DFT results

Task: estimate the HSE06 on r2SCAN geometries result for Mg dissolved interstitially in amorphous silicon nitride SiN:H with 20% H (Fermi level at the middle of the band gap) (remark: not checked against measurements; the glass is a bond-switching model; no lower charge was tried; the guest binds to a flaw of the glass in some cells).
Answer: thermodynamically stable charge state 0.00 e

Task: estimate the r²SCAN result for an Na atom inserted into amorphous ZnSnO3 (Fermi level at the middle of the band gap) (remark: not checked against measurements; a learned potential made the glass).
Answer: thermodynamically stable charge state 1 e

Q: What does HSE06 on r2SCAN geometries give for an Sr atom inserted into amorphous InGaZnO4 (Fermi level at the middle of the band gap) (remark: not checked against measurements; a learned potential made the glass)?
A: The thermodynamically stable charge state is 2 e.

Q: What does r²SCAN give for an extra Ca atom in organosilicate low-k glass (SiCOH) with one methyl group bonded to each Si (Fermi level at the middle of the band gap) (remark: not checked against measurements; the glass is a bond-switching model)?
A: The thermodynamically stable charge state is 2 e.